DFT results

At the PBE0-D3(BJ)//ωB97X-D3(BJ) level, the gas-phase reaction WCl5 + Si(CH3)(OSiH3)3 → W(CH3)Cl4 + SiCl(OSiH3)3 (second reactant: a molecular model of a methyl; surface modeled: a low-k organosilicate) (remark: not checked against measurements; strong spin-orbit coupling is left out) shows a ΔrH(298 K) of 3.7 kJ/mol.